HSE06 hybrid DFT gives C6H6AgBF4N4 (Pc) a computed band-gap energy of 4.59 eV. r2SCAN+rVV10 predicts that La5AgTe4 (Immm) has an interband contribution to ε2 at 3 eV of 4.1 and an interband contribution to ε2 at 5 eV of 9.0. r2SCAN meta-GGA predicts that Hf3N2 (R3m) has a worst-axis resistivity scaling figure of merit ρ0 × λ of 22.1 ×10⁻¹⁶ Ω m². r2SCAN meta-GGA gives WRe3Be8 (P3m1) a volume-normalised absorption cross-section of a small spherical particle in water over 400–700 nm of 12 μm²/μm³ and a volume-normalised absorption cross-section of a small spherical particle in water over 700–1350 nm of 4.7 μm²/μm³.